At the r2SCAN+rVV10 level, the band of the O-H stretch of hydrogen-bonded OH bonded to Si (one mode per cell) at the reacting site after the step O-H* + MoOCl4 → O-MoOCl3* + HCl on Q³ α-cristobalite SiO2(101) surface (4.9 SiOH nm⁻²) (1.6 nm² cell) (remark: such values missed their lab check in r2SCAN+rVV10; the product may have lower forms) shows a harmonic wavenumber of 3672 cm-1 and a harmonic wavenumber with D in place of H of 2674 cm-1.